Compound; Case; Method; Average Si–O bond distance for coordinated carboxy groups [Å]; nHB donated to outer-shell waters; Number of solute–outer water hydrogen bonds with the solute as acceptor
[Si(C2O4)3]²⁻ dianion in the aqueous phase; "octahedral, singlet, ligand bound by 6 carboxyl O; ligand, in any protonation state: oxalate"; B3LYP-D4/C-PCM with 12 explicit outer waters; 1.784; 0.00; 7